Computed values

Calculations on IrMn₃Sc₂ [R3̄m] with SevenNet-l3i5 (machine-learned potential) (remark: without LO-TO splitting) yield a highest Γ-point phonon frequency of 286 cm-1.